{"compound": "4H-SiC", "space_group": "P6₃mc, hexagonal", "system": "Ga(C), 4H, C(h) site, charge state +1, 2 unpaired electrons, free-carrier scattering neglected, defect concentration 1×10²⁰ cm⁻³", "method": "PBEsol (partly with r²SCAN force constants) + T-matrix and Boltzmann transport", "remark": "the same calculation in r2SCAN missed its lab check on dopants that give free carriers; leaves out scattering by the defect's spin or reorientation; from a small supercell, whose images affect the defect strongly; sensitive to a small gap between the defect's levels", "⟨τph-def⁻¹⟩ at 2 THz (mass difference only) [ns⁻¹]": 0.40, "⟨τph-def⁻¹⟩ at 3 THz (mass difference only) [ns⁻¹]": 2.6, "⟨τph-def⁻¹⟩ at 4 THz (mass difference only) [ns⁻¹]": 12, "⟨τph-def⁻¹⟩ at 6 THz (mass difference only) [ns⁻¹]": 190, "⟨τph-def⁻¹⟩ at 8 THz (mass difference only) [ns⁻¹]": 90, "⟨τph-def⁻¹⟩ at 12 THz (mass difference only) [ns⁻¹]": 63}